{"formula": "ZrMgSb2O8", "sg": "Immm", "case": "temperature: 300, grain: 20", "xc": "Boltzmann equation in the hybrid HSE06", "average lattice thermal conductivity at 300 K from the Boltzmann transport equation (HSE06) [W/mK]": 21.70, "lowest principal lattice thermal conductivity (LTC) at 300 K from an HSE06 phonon BTE calculation [W/mK]": 14.93, "ratio of κ_L along the most conductive direction to that along the least conductive at 300 K (Boltzmann transport, HSE06)": 1.78, "average fractional linewidth Γ/ω at T = 300 K from the HSE06 phonon BTE [%]": 1.10, "wave-like tunneling fraction of κ_L at 300 K from the Boltzmann transport equation with HSE06 [%]": 1.51, "directionally averaged HSE06 κ_L at 300 K with 20 nm grains [W/mK]": 6.6}
{"formula": "wurtzite ZnO", "sg": "P63mc", "xc": "r2SCAN, of the electrons alone, at long wavelengths", "birefringence": 0.015, "real part of the refractive index": 2.091, "experimental value": "size of the birefringence 0.016 (zincite, at 589 nm, uniaxial positive), refractive index 2 (wurtzite, 300 K)"}